compound & symmetry & system & method & surface energy [J/m^2] \\
\hline
Yb2Th8Co5Ni3 & Pmm2 & (001) surface, no spin & r2SCAN+rVV10 & 1.22 \\
MgPd$_{3}$B & Pm$\bar{3}$m & (210) surface plane & DFT (r2SCAN) & 1.43 \\
RbPt & P6$_{3}$/mmc & (10$\bar{1}$0) surface plane & DFT (PBE) & 0.22 \\
Ba3Y4O9 & R3 & (01-12) surface & DFT (r2SCAN) & 0.94 \\
SrNiN & P4$_{2}$/mmc & (101) surface plane, no spin & DFT (r2SCAN) & 1.20 \\
Th$_{7}$Co$_{3}$ & P6$_{3}$mc & (0001) surface plane, no spin & r2SCAN+rVV10 & 1.42 \\
Cs$_{4}$LiSiO$_{4}$ & I$\bar{4}$ & (130) surface plane & DFT (PBE) & 0.04 \\
SrNi$_{2}$Ge$_{2}$ & I4/mmm & (112) surface plane, no spin & DFT (r2SCAN) & 1.11 \\
RbSrPd$_{4}$ & F$\bar{4}$3m & (100) surface plane & DFT (r2SCAN) & 0.91 \\
LiPt$_{3}$B & P$\bar{6}$2m & (11$\bar{2}$0) surface plane & DFT (r2SCAN) & 1.16 \\
IrPtBe$_{2}$ & Fm$\bar{3}$m & (210) surface plane & DFT (PBE) & 2.57 \\
BaAu & P6$_{3}$/mmc & (10$\bar{1}$1) surface plane & DFT (PBE) & 0.40 \\